Ca₅Pt₂Ag₂ [Cmce, #64] was studied in DFT-r2SCAN, where its density of states at the Fermi energy equals 0.50 per eV per atom.
Pb₂SeI₂ [R3̄m, #166] was studied in r2SCAN+rVV10, where its main component V_zz of the EFG tensor at Pb equals 0.61 ×10²¹ V/m², its electric field gradient asymmetry η at the lead nucleus equals 0.00, its main component V_zz of the EFG tensor at Se equals -1.96 ×10²¹ V/m², its electric field gradient asymmetry η at the selenium nucleus equals 0.00, its main component V_zz of the EFG tensor at I equals 4.91 ×10²¹ V/m² and its electric field gradient asymmetry η at the iodine nucleus equals 0.00.
Y6SnSb5 [C2/m] was studied in r2SCAN+rVV10, where its electronic density of states N(E_F) with SO coupling equals 0.27 per eV per atom.
Within DFT-HSE06, Pd₂InSe₃ [P3̄m1, #164] is found to have a calculated SOC-corrected band gap of 0.00 eV.
Er₅NiPb₃ [P6₃/mcm, #193] was studied in DFT-r2SCAN, where its unscreened Drude ħω_p equals 2.37 eV, its smallest eigenvalue of the unscreened plasma frequency tensor equals 1.85 eV, its lowest plasmon energy ħω_pl equals 13.07 eV, its total solar absorptance of an opaque surface equals 48 %, its daylight transmittance of a 10 nm film equals 28 % and its width of the energy range where the principal components of Re ε differ in sign equals 0.00 eV.
Within DFT-r2SCAN, Pd₆AuAs [C2/m, #12] is found to have an avg. Im ε_inter for λ from 800 to 2500 nm of 43.
C₆H₁₂O₂ [P1̄, #2] was studied in r2SCAN+rVV10, where its E_form equals -0.4 eV atom⁻¹.
MnGe (manganese monogermanide) [P6₃/mmc, #194] was studied in DFT-r2SCAN, where its unscreened Drude ħω_p equals 5.66 eV, its smallest eigenvalue of the unscreened plasma frequency tensor equals 5.07 eV, its lowest plasmon energy ħω_pl equals 17.71 eV, its total solar absorptance of an opaque surface equals 42 %, its daylight transmittance of a 10 nm film equals 26 % and its width of the energy range where the principal components of Re ε differ in sign equals 0.00 eV.
Within DFT-r2SCAN, Heusler ScAu₂In is found to have a G-modulus of 25.3 GPa, a Young's modulus of 70.9 GPa, a Poisson's ratio (μ) of 0.40, a theoretical density of 12 g/cm3, a bulk modulus under hydrostatic loading of 117 GPa and a universal elastic anisotropy (A_U) of 7.0.
Sc2Pt2GaAl3 [Cm] was studied in DFT-r2SCAN, where its ⟨V_Bader⟩(Sc) equals 11.5 Å^3, its ⟨V_Bader⟩(Pt) equals 32.5 Å^3, its ⟨V_Bader⟩(Ga) equals 18.3 Å^3 and its ⟨V_Bader⟩(Al) equals 10.3 Å^3.
Within DFT-r2SCAN, Zr2V4Zn3N3 [C2/c] is found to have a main component V_zz of the EFG tensor at Zr of -1.42 ×10²¹ V/m², an electric field gradient asymmetry η at the zirconium nucleus of 0.85, a magnitude of C_Q(Zr) of 6.05 MHz and a frequency of the uppermost Zr NQR line of 1.64 MHz.
Y₈Ag₂Zn [C2/m, #12] was studied in DFT-r2SCAN, where its magnetic moment per atom equals 0.1 μB/atom.
BaAu4Al [C2/m] was studied in DFT-r2SCAN, where its intraband plasma frequency equals 3.88 eV, its r.m.s. Fermi speed equals 6.64 ×10⁵ m/s, its interconnect figure of merit ρλ equals 23.0 ×10⁻¹⁶ Ω m², its minimum unscreened plasma frequency equals 3.55 eV, its ħω_p (max) equals 4.12 eV and its best-axis ρλ equals 21.9 ×10⁻¹⁶ Ω m².
Within DFT-r2SCAN, Ba₂SrCaAu [P4/mmm, #123] is found to have a ρλ along the worst axis of 40.3 ×10⁻¹⁶ Ω m².
Within DFT-HSE06, Sr₂ZnSbO₆ [R3̄, #148] is found to have a calculated band gap in one spin channel of 4.49 eV.
LuIn₂Sn [P4/mmm, #123] was studied in DFT-r2SCAN, where its volume-specific absorption cross-section σ_abs/V of a small sphere in H₂O (400–700 nm) equals 12 μm²/μm³ and its volume-specific absorption cross-section σ_abs/V of a small sphere in H₂O (700–1350 nm) equals 3.1 μm²/μm³.
LaY₂Sb₂ [P4/mbm, #127] was studied in r2SCAN+rVV10, where its E_form equals -1.1 eV atom⁻¹.
Within DFT-r2SCAN, TiAu₄ [Immm, #71] is found to have a saturation magnetization of 0.11 T and a spin polarization P at the Fermi energy of 34 %.
RbYHgS₃ [Cmcm, #63] was studied in DFT-HSE06, where its calculated smallest direct band-gap energy E_g,dir equals 2.96 eV, its calculated SOC-corrected band gap equals 2.93 eV and its calculated SOC-corrected minimum direct gap equals 2.93 eV.
Within DFT-r2SCAN, MgIrB₄ [Pbam, #55] is found to have a 5d-projected local density of states at the Fermi level per eV per iridium atom of 0.26 and a 2p-projected local density of states at the Fermi level per eV per boron atom of 0.097.
Within r2SCAN+U, Cs₂Ba₂PuO₆ [C2/m, #12] is found to have a mean atomic volume of 23 A^3/atom.
KV₄O₁₀ [Cmcm, #63] was studied in r2SCAN+U (remark: metallic, and in good metals electrons carry most of the heat), where its B/G equals 2.17, its speed of longitudinal sound waves equals 5.80 km/s, its transverse acoustic velocity equals 3.10 km/s, its average sound speed v_avg equals 3.46 km/s, its Debye characteristic temperature equals 435 K and its minimum lattice thermal conductivity equals 1.2 W/(m·K).
V2Pd9Ag [P4/mmm] was studied in DFT-r2SCAN, where its calculated energy band gap equals 0.0 eV.
Within DFT-r2SCAN, Ti₃CoIr₂ [P4/mmm, #123] is found to have a saturation magnetization of 0.11 T and a spin polarization P at the Fermi energy of -2 %.